When tetragonal Cu2MgO2Se2Sr2 (I4/mmm) is calculated with PBEsol, the electron effective mass m* is 0.18 m_e. When monoclinic Al4GaN3P2 (C2) is calculated with r2SCAN, the electron effective mass m* is 0.34 m_e. We ran LDA on Al2TeS (C2/m) and found that its electron effective mass m* is 0.78 m_e. We ran optB88-vdW on monoclinic Ba6SSeTe4 (C2/m) (remark: doubtful) and found that its electron effective mass m* is 0.39 m_e.